First-principles data

Ga<sub>2</sub>NAs [P3m1] by N12 => lowest optical phonon at the zone centre (negative if imaginary) 53.41 cm⁻¹
MnFe<sub>2</sub>Co<sub>3</sub> [P4/mmm], +1.2% biaxial strain in the (110) plane by PBEsol+DMFT => largest lasting moment of a d shell in the paramagnet 3.456 μB, largest instantaneous moment of a d shell 3.635 μB
VCuAl [P4/nmm] by PBEsol (remark: without LO-TO splitting) => highest zone-center phonon frequency 330 cm⁻¹
Ge<sub>5</sub>Si<sub>3</sub> [Cm] by GFN1-xTB (tight binding) (remark: without LO-TO splitting) => highest zone-center phonon frequency 327 cm⁻¹
Al<sub>2</sub>Zr<sub>2</sub>O<sub>7</sub> [Fd-3m] by PBEsol => formation energy -2.6 eV per atom
TaWSe<sub>2</sub>Te<sub>2</sub> [P3m1] by v2-sregTM => density of states within about 0.2 eV of the Fermi level 0.494 states/eV per atom
Na<sub>2</sub>LiAg<sub>2</sub>AuC<sub>6</sub> [C2] by PBEsol => hole mass (harmonic mean over directions) 2.076 m_e, shear modulus (Hill average) 16.01 GPa, Young's modulus (Hill average) 41.54 GPa, highest zone-centre vibration of the computed cell 1981 cm⁻¹, energy of mixing from Na2LiAg3C6 and Na2LiAu3C6 in the R32 structure -1.318 meV/atom, Poisson's ratio (Hill average) 0.298
CsSrInBr<sub>6</sub> [P312] by optB88-vdW (remark: doubtful: it relaxed to a cell whose proportions differ from the given one's by over 8%) => elastic Debye temperature 95.42 K
BiSr4Rb3KAs3 [I4mm] by PBEsol (remark: doubtful) => mean electronic relative permittivity 6.449, long-wavelength refractive index (mean over directions) 2.539
FeNi<sub>3</sub>Al<sub>4</sub> [P4/mmm], +2.4% biaxial strain in the (100) plane by r²SCAN => volume 12 Å³ per atom
Ca2PdIn [Cmmm] by HSE06 => volume 25 Å³ per atom
Sc<sub>4</sub>IrAg<sub>3</sub> [P4/mmm] by PBEsol => volume 19 Å³ per atom
Ca<sub>3</sub>Cd<sub>2</sub>As<sub>4</sub> [C2/m] by PET-OMat-S (machine-learned potential) (remark: without LO-TO splitting) => highest zone-center phonon frequency 205 cm⁻¹
CdAl<sub>2</sub>O<sub>4</sub> [Pnma] by PBEsol => elastic Debye temperature 662.9 K
Al<sub>5</sub>N<sub>2</sub>As<sub>3</sub> [Imm2] by PBEsol (remark: without LO-TO splitting) => highest zone-center phonon frequency 681 cm⁻¹
Ba<sub>2</sub>PtH<sub>4</sub> [I4/mmm] by BLYP+D3(BJ)-ATM => volume 17 Å³ per atom
ZnPtPd<sub>2</sub> [P4/mmm] by SCAN => density of states within about 0.2 eV of the Fermi level 0.921 states/eV per atom
BaCdAl [I4/mmm] by PBEsol (remark: without LO-TO splitting) => highest zone-center phonon frequency 226 cm⁻¹
Ga<sub>4</sub>AlP<sub>2</sub>As<sub>3</sub> [R3m] by PBEsol => lowest optical phonon at the zone centre (negative if imaginary) 45.10 cm⁻¹, mean lattice thermal conductivity at 300 K 27.51 W/(m K), lattice thermal conductivity across the c axis at 300 K 31.74 W/(m K), mean lattice thermal conductivity at 300 K with a single isotope of each element 27.99 W/(m K)
CdSc4P4S [R3m] by r²SCAN => density 2.879 g/cm³, mean distance to the nearest neighbour 2.527 Å, lattice constant a 4.183 Å, lattice constant c 51.19 Å, mean distance from the Sc site to its 4 nearest neighbours 2.554 Å
Fr<sub>2</sub>RhF<sub>5</sub> [P4/mmm], -3% biaxial strain in the (001) plane, other dimensions held by PBEsol => lowest optical phonon at the zone centre (negative if imaginary) -83.73 cm⁻¹
MgYInCu [F-43m] by HSE03 => density of states within about 0.2 eV of the Fermi level 0.312 states/eV per atom, mean Fermi velocity 8.274 10⁵ m/s
CoRh2Pt [I-4m2] by PBEsol => longitudinal speed of sound in a polycrystal 5.597 km/s, transverse speed of sound in a polycrystal 3.094 km/s, elastic Debye temperature 433.9 K
CrSnO<sub>2</sub> [P6<sub>3</sub>/mmc], -0.75% biaxial strain in the (11-20) plane by r2SCAN+rVV10 => density of states within about 0.2 eV of the Fermi level 0.100 states/eV per atom, spin polarisation near the Fermi level 4.64 %, largest spin moment on one atom 2.612 μB, energy relative to the unstrained cell 1.311 meV/atom, mean in-plane stress, positive in tension -2.281 GPa
C16 Zr<sub>2</sub>Ni [I4/mcm] by LDA => density of states within about 0.2 eV of the Fermi level 0.994 states/eV per atom
HfIn<sub>3</sub>N<sub>4</sub> [Pm-3m], +0.8% biaxial strain in the (110) plane by r²SCAN => lowest optical phonon at the zone centre (negative if imaginary) 90.22 cm⁻¹
Sn<sub>3</sub>CdSSe<sub>3</sub> [R3m] by PET-OMat-S (machine-learned potential) => volume 26 Å³ per atom
Hf<sub>4</sub>AlAsN<sub>2</sub> [P-6m2] by PBEsol => volume 15 Å³ per atom
ZrNbAs [I4/mmm] by PET-OMat-S (machine-learned potential) (remark: without LO-TO splitting) => highest zone-center phonon frequency 271 cm⁻¹
Be<sub>3</sub>Mg<sub>3</sub>S<sub>5</sub>Te [P3m1] by PBEsol (remark: without LO-TO splitting) => highest zone-center phonon frequency 624 cm⁻¹
KAgF2 [P63/mmc], +1.5% biaxial strain in the (11-20) plane by DD-PBE0 => theoretical band gap 5.9 eV
MgIn<sub>2</sub>SnO<sub>6</sub> [R3], +0.5% uniaxial strain along [1-100] by HSE06 => theoretical smallest direct gap 3.497 eV